Computed values

* Pt (space group #225), N in an interstitial site at the coherent twin boundary with (111) twin plane: PBEsol on r2SCAN geometries (remark: not checked against measurements) defect–fault interaction energy at the energetically preferred fault site, negative if attractive -0.191 eV
* SiC (space group #186), substitutional Zr on the Si site at the (4,1) stacking fault on the (0001) plane, 4H polytype, Zhdanov stacking sequence running towards the silicon face, in the 0 charge state: r2SCAN (VASP) (remark: not checked against measurements) stacking-fault segregation energy (site closest to the fault plane, bulk k-site reference, negative if favorable) 0.224 eV, E$_{seg}$ at the lowest-energy site near the fault (referenced to the cubic site in the bulk, negative means bound) 0.010 eV
* ScAl$_3$ (space group #221), Cu substituting for Sc at the (111) superlattice intrinsic stacking fault (SISF), one half-crystal displaced by 1/3[-1-12] relative to the other: RPBE on r2SCAN geometries (remark: not checked against measurements; a lower structure may be missing) segregation energy at the site closest to the fault plane (negative = bound) -0.380 eV
* Cu (space group Fm-3m), Ta on Cu's site at the intrinsic stacking fault on (111): RPBE on r2SCAN geometries (remark: not checked against measurements) segregation energy at the site closest to the fault plane (negative = bound) 0.020 eV, ΔE$_{seg}$ (most favorable site near the fault, negative = segregation favored) -0.015 eV
* CdTe (space group #216), substitutional Se on the Te site at the (111) intrinsic stacking fault, q = 0: HSE06 on r2SCAN geometries (remark: not checked against measurements) segregation energy at the site closest to the fault plane (negative = bound) -0.001 eV, ΔE$_{seg}$ (most favorable site near the fault, negative = segregation favored) -0.002 eV
* AlRu (space group #221), Ge substituting for Ru at the (112) antiphase boundary, R = 1/2[11-1], after in-plane sliding away from the ideal structure: RPBE on r2SCAN geometries (remark: not checked against measurements; may be too low, as whole planes slid) segregation energy at the site closest to the fault plane (negative = bound) -0.794 eV
* Nb (space group Im-3m), Ge on Nb's site at the top of the slip by 1/2[1-11] on (110): PBEsol on r2SCAN geometries (remark: not checked against measurements) segregation energy at the site closest to the fault plane (negative = bound) -0.133 eV
* Ru (space group #194), Si replacing Ru at the peak of the γ-surface path for a 1/3[1-100] displacement on (0001): r2SCAN (remark: not checked against measurements; the reference site may not be converged) segregation energy at the site closest to the fault plane (negative = bound) -0.502 eV, change in fault energy per 1% of sites, estimated for a dilute random solid solution -19.8 mJ/m²
* AlN (space group P63mc), Sn on N's site at the inversion domain boundary of the type IDB* on (10-10), charge -1: PBEsol on r2SCAN geometries (remark: not checked against measurements) segregation energy at the site closest to the fault plane (negative = bound) 0.103 eV, ΔE$_{seg}$ (most favorable site near the fault, negative = segregation favored) -0.009 eV
* AlAs (space group #216), B substituting for Al at the (110) antiphase boundary, laterally displaced from the ideal structure, net charge 0 e (e > 0): PBEsol on r2SCAN geometries (remark: not checked against measurements; the reference site may not be converged) segregation energy at the site closest to the fault plane (negative = bound) -0.648 eV
* WSi$_2$ (space group #139), Ge_Si at the (110) stacking fault, one half-crystal displaced by 1/4[1-11] relative to the other: r2SCAN (remark: not checked against measurements) segregation energy at the site closest to the fault plane (negative = bound) 0.052 eV, ΔE$_{seg}$ (most favorable site near the fault, negative = segregation favored) -0.002 eV
* GaN (space group #186), germanium on a gallium site at an I1-type (0001) stacking fault, q = +1: HSE06 on r2SCAN geometries (remark: not checked against measurements) dopant segregation energy at the site closest to the fault plane, taken from the side of the polar fault with the lower dopant energy, negative values meaning segregation is favored 0.009 eV, dopant segregation energy at the most favorable site near the fault, taken from the side of the polar fault with the lower dopant energy, negative values meaning segregation is favored -0.004 eV